With DFT (PBEsol), we obtain for the Ni3Sn-type Mg3Cd (10-11) surface (7.4 Å thick film) a surface energy per unit area of 0.83 J m⁻². With hybrid DFT (HSE06), we obtain for YScAl2O6 (R3) a computed largest E_g near the Fermi energy of 6.393 eV and a computed energy separation between the highest filled and lowest empty states of 6.393 eV. Calculations on the neutral V_{Zr} defect in ZrTiS4 (P-3m1) (24 atoms per supercell, pure elements as reference) with PBE+D3(BJ) yield an E_form of 8.94 eV. With PET-OMat-S (machine-learned potential), we obtain for Cd3Zn2S5 (Cm) a mean atomic volume of 23.6 Å³ per atom. Calculations on the (001) surface of Nb2CN (Pmmn) (18.8 Å film) with PET-OMAD-S (machine-learned potential) yield a surface energy per unit area of 2.01 J m⁻². With DFT (r2SCAN), we obtain for the (110) facet of coloradoite (mercury(II) telluride) (14.0 Å thick film) an ionization energy of 5.07 eV. When HgTe (F-43m) is measured, the ionisation energy is 5.5 eV (photoelectric threshold). With PET-OMat-S (machine-learned potential), we obtain for the neutral Au_{Al} defect in MnAu2Al (Fm-3m) (32 atoms per supercell, pure elements as reference) an E_form of 0.72 eV. Calculations on the PtNiSi2 (010) surface (Pmc21) (17.4 Å thick film) with DFT (PBE) yield a density of states within about 0.2 eV of the Fermi energy of 0.427 states/eV per atom. Calculations on HfZrSi2C4 (Cm) with r2SCAN+rVV10 yield a mean atomic volume of 12.7 Å³ per atom. Calculations on the Cl_{B} defect (site 1 of 2) in TaNbB2 (Amm2) (12.5% Cl-doped) with DFT (PBEsol) yield a unit-cell edge length a of 3.299 Å, a b of 3.285 Å, a c-axis lattice parameter of 8.618 Å, a ⟨d_NN⟩ (dopant site, 2-fold coordination) of 2.331 Å and a volume change per atom of 4.585 %. Calculations on a 2D form of ZrPtSe2Te2 (Pm) (number of layers: 2) with DFT-LDA yield a density of states within about 0.2 eV of the Fermi energy of 0.189 states/eV per atom. Calculations on the neutral H_{i} defect in Cu2Cd5 (P63/mmc) (Cd-rich case, periodic cell with 28 atoms) with PET-OMAD-S (machine-learned potential) yield an E_form of 0.41 eV. Calculations on a 2D form of PbSnBr4 with DFT (PBE) yield an EA of 4.32 eV. Calculations on the N_{C} defect in a sheet of carbon (12.5% N-doped) with DFT (PBE) (remark: doubtful) yield a computed largest E_g near the Fermi energy of 0.598 eV. Calculations on Pt2Pd2Al3Zn (Fmm2) with SevenNet-0 (machine-learned potential) (remark: doubtful) yield a G_VRH of 16.24 GPa, a Hill-averaged Young's modulus of 47.10 GPa, a Γ-point frequency of the computational cell's topmost phonon branch of 312.7 cm^-1, an alloy formation enthalpy from the Pmmm parent compounds PtPdZn2 and PtPdAl2 of -21.38 meV/atom, a Poisson's ratio (Hill) of 0.450 and an isotropic aggregate V_P of 4.132 km/s. With HSE06@PBE, we obtain for the InGaAlN3 (11-20) surface (P3m1) (4.9 Å thick film) an ionization energy of 6.04 eV.